Calculated properties

interstitial O atom close to the interface of a-Al2O3 with bixbyite-type In2O3(001), at a depth of 1.9 Å in amorphous Al2O3 from interface 2, bonded to 2 Al + 1 In for q = +2 and to 4 Al for q = -2 by HSE06 (remark: one site in one model; the defect moves or rebonds away from this site; its depth differs with its charge) => net spin magnetic moment in charge state +1 1 Bohr magnetons, shortest bond length of the O atom, to Al, charge state +1 1.831 Å, intrinsic atomic orbital charge, O atom, q = +1 -0.84 e, Hirshfeld spin population of the most spin-polarized atom, O, charge state +1 0.49 Bohr magnetons
near-interfacial C-site Si in the SiO2/4H-SiC(11-20) system, interface 2, 6.8 Å deep in SiC (4H polytype), site with Si coordination number 4 by HSE06 (remark: one site in one model) => net spin magnetic moment in charge state +1 1 Bohr magnetons, shortest interatomic distance from the Si atom to a bonded neighbor, Si, charge state +1 2.163 Å, intrinsic atomic orbital charge, Si atom, q = +1 -0.12 e, Hirshfeld spin population of the most spin-polarized atom, Si, charge state +1 0.23 Bohr magnetons